Task: estimate the r²SCAN+rVV10 result for the 180° domain wall on (110) in polar orthorhombic (Pca21) HfO2 (a twin that exchanges a and b, by the operation (b,-a,-c)).
Answer: mean bond length of Hf (inside a domain) 2.143 Å, mean bond length of Hf (at the wall) 2.149 Å and mean bond length of Hf (at the moving wall's transition state) 2.193 Å

Task: estimate the r²SCAN+rVV10 result for the (100) 180° DW in polar Pca21-phase Hf₀.₅Zr₀.₅O₂ (with the tetragonal pattern reversed and the polar layers in register, cations ordered in planes that alternate along c).
Answer: mean bond length of Hf (inside a domain) 2.144 Å, mean bond length of Zr (inside a domain) 2.160 Å, mean bond length of Hf (at the wall) 2.150 Å, mean bond length of Zr (at the wall) 2.169 Å, mean bond length of Hf (at the moving wall's transition state) 2.172 Å and mean bond length of Zr (at the moving wall's transition state) 2.190 Å